Computed values

Compound  Space group  Method  Result
Zr2Ir3Pt3  P63/mmc  r2SCAN  bulk elastic modulus 265 GPa
ZnGa2S4  P-42m  r2SCAN  cell volume per atom 20.7 Å^3/atom
ordered NbMn2Sn0.75Ge0.25  Pm-3m  r2SCAN  magnetic moment per atom 1.36 μB/atom
CoIr  Pnma  r2SCAN  bulk elastic modulus 267 GPa
CsCl-type HfCo  -  r2SCAN  bulk elastic modulus 151 GPa
TiMoCo2Ge2  P-4m2  r2SCAN+rVV10  formation energy with respect to competing phases -27 meV/atom
Ta3CoB3  Cmcm  r2SCAN  cell volume per atom 11.0 Å^3/atom
Co3TiS5  C2/m  r2SCAN+rVV10  cell volume per atom 15.1 Å^3/atom
LaCoC  P42/mmc  linear response in PBEsol  dimensionless e-ph coupling constant 0.30
CrVO4  P41  r2SCAN+U  magnetic moment per atom 0.50 μB/atom
Nb5Fe3  P4/mmm  r2SCAN  ρ_calc 8.38 g/cm3; atomization energy per atom 5.71 eV per atom; density of states at the Fermi level 0.584 per eV per atom
Nb2SiO7  P21  r2SCAN+rVV10  ρ_calc 4.36 g/cm3; formation energy with respect to competing phases 72 meV/atom; atomization energy per atom 6.73 eV per atom